{"compound": "IrCoGeSi", "space_group": "#4", "method": "GGA-PBE", "cell volume per atom [Å3/atom]": 13}